Simulation summary

euclase (BeAlSiO5H) was studied in HSE06 hybrid DFT, where its computed band gap equals 7.57 eV. Within HSE06 hybrid DFT, ilmenite cadmium metastannate in R-3, no. 148 is found to have a computed band gap of 2.79 eV. As measured, CdSnO3 (R-3) has a band gap of 3.07 eV (ilmenite). orthorhombic GaV5C2 in Immm, no. 71 was studied in r2SCAN meta-GGA, where its computed band gap equals 0.00 eV. Within HSE06 hybrid DFT, Ba3Sr2Cl10 in R-3m is found to have a computed band gap of 6.62 eV. Within HSE06 hybrid DFT, orthorhombic SrAsF5 in Pbcm, no. 57 is found to have a computed band gap of 6.84 eV. Within HSE06 hybrid DFT, Rb2AsS3 in C2/m is found to have a computed band gap of 2.90 eV. orthorhombic CrOF in Pmn2_1, no. 31 was studied in HSE06+D3, where its computed band gap equals 3.92 eV. rhombohedral ScHo3O6 in R-3, no. 148 was studied in HSE06 hybrid DFT (remark: 4f levels left out), where its computed band gap equals 6.09 eV. Within HSE06 hybrid DFT, tetragonal BeCdSi2N4 in I-4, no. 82 is found to have a computed band gap of 4.40 eV. Within HSE06+D3, orthorhombic ZnCd4Se5 in Cmc2_1, no. 36 is found to have a computed band gap of 1.78 eV. rhombohedral GaInMgO4 in R3m, no. 160 was studied in HSE06 hybrid DFT, where its computed band gap equals 3.75 eV. Within r2SCAN+rVV10, monoclinic Al2Cu2Te3Se in C2, no. 5 is found to have a computed band gap of 1.41 eV. tetragonal PbCu2Th2 in P4/mbm, no. 127 was studied in r2SCAN meta-GGA, where its computed band gap equals 0.00 eV. Within HSE06 hybrid DFT, triclinic Bi2Cs2O5 in P1, no. 1 is found to have a computed band gap of 3.15 eV. Within HSE06 hybrid DFT, tetragonal GaAg2BS4 in I-4, no. 82 is found to have a computed band gap of 2.82 eV. tetragonal SrNaTeF in P4/nmm, no. 129 was studied in HSE06 hybrid DFT, where its computed band gap equals 3.24 eV.